Q: What does r2SCAN+rVV10 give for the reaction C3H7O* + H2 → iPrOH + H* at a full inhibitor layer of isopropanol (bound by iPrOH → C3H7O* + ½ H2; 3.8 per nm²) on Ru(0001) (clean surface) (1.57 nm² supercell) (remark: this method missed its lab check on layers' densities and losses)?
A: The reaction energy from the separated reactants to the adsorbed products is -0.37 eV, the energy of the separated products relative to the separated reactants is 0.38 eV and the E_des of the gaseous product is 0.75 eV.

Q: What does transition-state theory on r2SCAN+rVV10 give for the reaction MoO2Cl2 → MoO2Cl* + Cl* at a full inhibitor layer of tris(dimethylamino)(methyl)silane (bound by SiMe(NMe2)3 → SiC5H15N2* + C2H6N*; 1.3 per nm²), less one molecule per cell, on Mo(110) (clean surface) (1.54 nm² surface unit cell, gas-phase pressure of 10 Pa) (remark: not checked against measurements; an upper limit; with estimated vibrations)?
A: The log10 of net reaction events per site per second at 250 °C, disregarding competing reactions is 4.2, the log10 of net reaction events per site per second at 400 °C, disregarding competing reactions is 4.2 and the log10 of net reaction events per site per second at 550 °C, disregarding competing reactions is 4.1.

Task: estimate the r2SCAN+rVV10 result for the reaction HfCl4 → HfCl3* + Cl* at a full inhibitor layer of hexafluoroacetylacetone (enol) (bound by Hhfac + OH* → C5HO2F6* + H2O; 2.5 per nm²), less one molecule per cell, on amorphous HfO₂ with 6.7 OH per 100 Å² of surface (1.19 nm² supercell) (remark: not checked against measurements; one patch of a glass that a learned potential made; the reference layer relaxed to a lower form).
Answer: E_TS relative to the separated reactants -1.22 eV, activation barrier from the adsorbed state 0.40 eV, change in transition-state energy on inhibition, inhibited minus uninhibited, most favourable site on each surface 1.06 eV and reaction energy from the separated reactants to the adsorbed products -2.03 eV

Task: estimate the transition-state theory on HSE06-D3(BJ)//r2SCAN+rVV10 result for the reaction Si-H* + MoOCl4 → Si-MoOCl3* + HCl on hydrogen-terminated silicon (110) surface with one H atom on each topmost Si (1.25 nm² surface unit cell, gas-phase pressure of 10 Pa) (remark: r2SCAN+rVV10 missed its lab check on sticking probabilities; a lower path may exist; a spin crossing wasn't calculated; an electron probably moves on adsorption; its electronic state is in doubt).
Answer: activation energy for reaction out of the adsorbed state from the Arrhenius equation at 250 °C 0.89 eV and log10(k/s⁻¹) from the adsorbed state at 250 °C 6.2

Q: What does HSE06-D3(BJ)//r2SCAN+rVV10 give for the reaction [C6H5O3P]H* + MoCl5 → [C6H5O3P]MoCl4* + HCl at a full inhibitor layer of phenylphosphonic acid (bound by PhPO3H2 + OH* → PC6H6O3* + H2O; 3.6 per nm²), less one molecule per cell, on amorphous Al₂O₃ with 7.2 OH per 100 Å² of surface (1.11 nm² supercell) (remark: not checked against measurements; one patch of a glass that a learned potential made; the reference layer relaxed to a lower form; the slab has a lower form)?
A: The energy of the separated products relative to the separated reactants is -0.33 eV.

Task: estimate the r2SCAN+rVV10 result for the reaction ZrCl4 → ZrCl3* + Cl* at a full inhibitor layer of aniline (bound by aniline → C6H6N* + ½ H2; 4.5 per nm²) on clean TiN(100) surface (1.78 nm² supercell) (remark: other bonds change too; the inhibitors move aside, over an unknown barrier).
Answer: transition-state Bader charge of the reacting Zr atom 2.27 e and transition-state Bader charge of the reacting Cl atom -0.70 e

Q: What does HSE06-D3(BJ)//r2SCAN+rVV10 give for bis(cyclopentadienyl)ruthenium adsorbed on amorphous InGaZnO₄ with 6.9 OH per 100 Å² of surface (1.16 nm² supercell) (remark: not checked against measurements; one patch of a glass that a learned potential made; the slab has a lower form)?
A: The energy change on adsorption of the intact molecule (negative if bound) is -1.09 eV.

Task: estimate the transition-state theory on optB88-vdW//r2SCAN+rVV10 result for TiBr4 adsorbed on a full inhibitor layer of butanethiol (bound by BuSH → C4H9S* + ½ H2; 6.1 per nm²), less one molecule per cell, on Cu(111) (clean surface) (1.48 nm² surface unit cell, gas-phase pressure of 10 Pa) (remark: not checked against measurements; with estimated vibrations).
Answer: log10 θ_eq of the intact molecule at 400 °C, neglecting reactions -6.6

Task: estimate the transition-state theory on rev-vdW-DF2//r2SCAN+rVV10 result for MoO2Cl2 adsorbed on a full inhibitor layer of (dimethylamino)trimethylsilane (bound by SiMe3(NMe2) → SiC5H14N* + ½ H2; 2.0 per nm²), less one molecule per cell, on uncovered t-W₂N(001), β-Mo₂N prototype (1.46 nm² surface unit cell, gas-phase pressure of 10 Pa) (remark: not checked against measurements; a better pose may have been missed; its electronic state is in doubt; the slab has a lower form; with estimated vibrations).
Answer: log10 θ_eq of the intact molecule at 400 °C, neglecting reactions 0.0

Q: What does transition-state theory on HSE06-D3(BJ)//r2SCAN+rVV10 give for the reaction O-H* + Ru(acac)2(CO)2 → O-Ru(acac)(CO)2* + Hacac (Ru(acac)2(CO)2 = bis(acetylacetonato)dicarbonylruthenium) at a full inhibitor layer of (dimethylamino)trimethylsilane (bound by SiMe3(NMe2) + H* → SiC3H9* + C2H7N; 0.7 per nm²) on methylated amorphous SiO2 (a model of SiOCH), with 2.8 Si-CH3 and 1.4 OH per nm² (1.45 nm² cell, gas at 10 Pa) (remark: not checked against measurements; from a constrained structure, not a true saddle; one patch of a glass that a learned potential made; the slab may have a lower form; the top may be a constrained point on the way into the layer; with estimated vibrations)?
A: The log10 of net reaction events per site per second at 150 °C, disregarding competing reactions is -13.4, the log10 of net reaction events per site per second at 250 °C, disregarding competing reactions is -10.6 and the log10 of net reaction events per site per second at 350 °C, disregarding competing reactions is -9.1.

Task: estimate the transition-state theory on rev-vdW-DF2//r2SCAN+rVV10 result for the reaction HfCl4 → HfCl3* + Cl* at a full inhibitor layer of aniline (bound by aniline → C6H6N* + ½ H2; 3.5 per nm²) on W(110), with half a layer of O in threefold hollows (2×1) (1.70 nm² cell, gas at 10 Pa) (remark: not checked against measurements; the product can fall back, so it assumes a further step that takes 1 s; the top may be a constrained point on the way into the layer; with estimated vibrations).
Answer: log10 of net reaction events per site per second at 150 °C, disregarding competing reactions -24.4, log10 of net reaction events per site per second at 250 °C, disregarding competing reactions -22.3 and log10 of net reaction events per site per second at 350 °C, disregarding competing reactions -20.8

Q: What does optB88-vdW//r2SCAN+rVV10 give for the reaction RuCp2 → C10H9Ru* + H* (by C-H scission; RuCp2 = bis(cyclopentadienyl)ruthenium) on bare TiC(100) (1.21 nm² cell) (remark: not checked against measurements)?
A: The annealed-surface reaction energy, separated reactants to adsorbed products is -1.28 eV.

Q: What does transition-state theory on HSE06-D3(BJ)//r2SCAN+rVV10 give for the reaction O-H* + Ru(EtCp)2 → O-Ru(EtCp)* + EtCpH (Ru(EtCp)2 = bis(ethylcyclopentadienyl)ruthenium) at a full inhibitor layer of 3-hexyne (bound by hexyne + H* → C6H11*; 2.7 per nm²) on amorphous MoO3 with 4.1 OH per nm² (a model of molybdenum's native oxide) (1.46 nm² cell, gas at 10 Pa) (remark: not checked against measurements; a higher saddle may lie on the way; a lower path may exist; from a constrained structure, not a true saddle; one patch of a glass that a learned potential made; with estimated vibrations)?
A: The log10 of net reaction events per site per second at 150 °C, disregarding competing reactions is -29.4, the log10 of net reaction events per site per second at 250 °C, disregarding competing reactions is -24.0 and the log10 of net reaction events per site per second at 350 °C, disregarding competing reactions is -20.3.

Q: What does RPBE//r2SCAN+rVV10 give for the reaction C5H7O2* + H2 → Hacac + H* at a full inhibitor layer of acetylacetone (enol) (bound by Hacac + OH* → C5H7O2* + H2O; 2.5 per nm²) on disordered RuO₂/Ru(0001) with 3.8 OH nm⁻², a stand-in for ruthenium's native oxide (1.57 nm² supercell) (remark: r2SCAN+rVV10 missed its lab check on layers' densities and losses; its electronic state is in doubt; one patch of a glass that a learned potential made)?
A: The activation barrier from the adsorbed state is 1.14 eV, the E_TS relative to the separated reactants is 1.22 eV, the reaction energy from the separated reactants to the adsorbed products is 0.26 eV, the energy of the separated products relative to the separated reactants is 0.00 eV, the annealed-surface reaction energy, separated reactants to separated products is -0.43 eV and the E_des of the gaseous product is -0.26 eV.

Task: estimate the ωB97M-V//r2SCAN+rVV10 result for methoxo(methyl)bis(methylcyclopentadienyl)hafnium adsorbed on a-Si₂N₂O surface with 1.7 NH₂ nm⁻², 3.4 OH nm⁻² and 3.4 NH nm⁻² (1.18 nm² supercell) (remark: not checked against measurements; one patch of a glass that a learned potential made; the slab has a lower form).
Answer: energy change on adsorption of the intact molecule (negative if bound) -1.26 eV

Task: estimate the transition-state theory on rev-vdW-DF2//r2SCAN+rVV10 result for the reaction Ru(tmm)(CO)3 → Ru(tmm)(CO)2* + CO (Ru(tmm)(CO)3 = tricarbonyl(trimethylenemethane)ruthenium) at a full inhibitor layer of 3-hexyne (bound by hexyne + H* → C6H11*; 2.7 per nm²), less one molecule per cell, on amorphous WO3 with 4.1 OH per nm² (a model of tungsten's native oxide) (1.46 nm² cell, gas at 10 Pa) (remark: not checked against measurements; from a constrained structure, not a true saddle; one patch of a glass that a learned potential made; with estimated vibrations).
Answer: activation energy for reaction out of the adsorbed state from the Arrhenius equation at 250 °C 2.06 eV, log10(k/s⁻¹) from the adsorbed state at 250 °C -6.8, log k_b (base 10, backward reaction, s⁻¹) at 250 °C 7.7 and base-10 logarithm of the reactive sticking coefficient, 250 °C -19.8

Task: estimate the ωB97M-V//r2SCAN+rVV10 result for (1,3-cyclohexadiene)(p-cymene)ruthenium adsorbed on hydroxylated (1̄11) surface of monoclinic ZrO₂, with 4.5 bridging OH groups per nm² (1.33 nm² supercell) (remark: not checked against measurements).
Answer: energy change on adsorption of the intact molecule (negative if bound) -1.35 eV

Task: estimate the r2SCAN+rVV10 result for the reaction SiMe2(NMe2)2 → SiMe2(NMe2)* + NMe2* (SiMe2(NMe2)2 = bis(dimethylamino)dimethylsilane) on OH-covered wurtzite CoO(0001) (5.7 bridging OH/nm²) as a model for the native oxide on Co (1.40 nm² supercell) (remark: this method missed its lab check on barriers).
Answer: E_TS relative to the separated reactants -0.26 eV

Q: What does r2SCAN+rVV10 give for the reaction O-H* + HfCl4 → O-HfCl3* + HCl at a full inhibitor layer of acetylacetone (enol) (bound by Hacac + OH* → C5H7O2* + H2O; 2.8 per nm²), less one molecule per cell, on Cu₂O(100) with 5.6 bridging OH per 100 Å² (model for the native oxide on copper) (1.43 nm² supercell) (remark: not checked against measurements; the inhibitors move aside, over an unknown barrier)?
A: The E_TS relative to the separated reactants is -0.84 eV, the activation barrier from the adsorbed state is 1.12 eV, the change in transition-state energy on inhibition, inhibited minus uninhibited, most favourable site on each surface is 0.08 eV, the reaction energy from the separated reactants to the adsorbed products is -1.03 eV and the energy of the separated products relative to the separated reactants is -0.89 eV.

Q: What does r2SCAN+rVV10 give for HfCl4 adsorbed on a full inhibitor layer of trimethoxy(propyl)silane (bound by Si(nPr)(OMe)3 → SiC6H15O3* + ½ H2; 1.4 per nm²), less one molecule per cell, on Co(0001) (clean surface) (1.47 nm² supercell) (remark: the inhibitors move aside, over an unknown barrier)?
A: The shortest Cl–Co distance between the molecule and the surface (Cl in the molecule, Co in the surface) is 2.40 Å, the minimum Hf(molecule)–O(inhibitor) distance is 2.16 Å, the shortest Hf–Co distance between the molecule and the surface (Hf in the molecule, Co in the surface) is 2.55 Å, the height of the precursor's Hf relative to the undisturbed layer's topmost non-H atom is -1.6 Å and the net Bader charge of the adsorbed molecule is -0.34 e.

Task: estimate the HSE06-D3(BJ)//r2SCAN+rVV10 result for the reaction Cl* + HfCp(NMe2)3 → NMe2* + Hf(C5H5)Cl(NMe2)2 (HfCp(NMe2)3 = (cyclopentadienyl)tris(dimethylamido)hafnium) on β-Si₃N₄(0001) terminated with 6.0 Cl/nm² and 6.0 NH/nm² (1.50 nm² supercell) (remark: r2SCAN+rVV10 missed its lab check on barriers).
Answer: activation barrier from the adsorbed state 2.73 eV and E_TS relative to the separated reactants 2.03 eV

Q: What does optB88-vdW//r2SCAN+rVV10 give for the reaction [C6H5N]H* + MoO2Cl2 → [C6H5N]MoO2Cl* + HCl at a full inhibitor layer of aniline (bound by aniline → C6H6N* + ½ H2; 3.9 per nm²) on bare c-TaN(100) (distorted) (1.54 nm² supercell) (remark: not checked against measurements; its electronic state is in doubt; the ideal slab's distortion is peculiar to this cell)?
A: The reaction energy from the separated reactants to the adsorbed products is -0.49 eV and the energy of the separated products relative to the separated reactants is -0.31 eV.